| Compound | Space group | Case | Method | Remark | Result | lab value |
|---|---|---|---|---|---|---|
| pyrochlore Lu2Ge2O7 | - | - | DFT (r2SCAN) | - | calculated band gap 4.1 eV | - |
| LaY2IrN | Cmcm | (011) surface | DFT (r2SCAN) | - | WF 3.0 eV | - |
| H6 O11 Zr4 | C2, monoclinic | - | DFT (r2SCAN) | - | shear modulus 40 GPa; Young modulus 99 GPa | - |
| tantalum telluride (Ta2Te) | P4/nmm, tetragonal | - | DFT (r2SCAN) | - | total magnetic moment per atom 0.0 μB per atom | - |
| cesium calcium aluminum telluride (CsCaAlTe3) | Cmcm, orthorhombic | - | hybrid DFT (HSE06) | - | calculated min. direct gap 2.01 eV; calculated band gap with SOC 1.85 eV | - |
| Pd2HfGa intermetallic | P63/mmc, hexagonal | (20-23) surface plane | DFT (PBEsol) | - | surface energy σ 1.9 J/m2 | - |
| Fe2O3 | C2/m | - | r2SCAN+U+rVV10 | - | total magnetic moment per atom 0.0 μB per atom | Fe2O3 (maghemite): saturation moment per atom 0.472 μB (powder) |
| barium tin oxide (Ba5Sn4O13) | I4/mmm, tetragonal | - | DFT (r2SCAN) | - | shear modulus 80 GPa; Young modulus 202 GPa | - |
| lanthanum ruthenium iridium silicide (LaRuIrSi2) | I-4m2, tetragonal | (001) surface plane | DFT (PBEsol) | - | surface energy σ 1.5 J/m2 | - |
| Ta4Fe2Al intermetallic | P6/mmm, hexagonal | (11-22) surface plane | DFT (r2SCAN) | - | surface energy σ 2.7 J/m2 | - |
| Cu1 K1 Po3 Th1 | Cmcm, orthorhombic | elements: metals | r2SCAN+rVV10 | another defect is cheaper | formation energy of the most stable exchange antisite pair 2.02 eV | - |
| Ni2Cu10AgAu11 intermetallic | P4/mmm, tetragonal | - | DFT (r2SCAN) | - | ΔHf 0.0 eV/atom | - |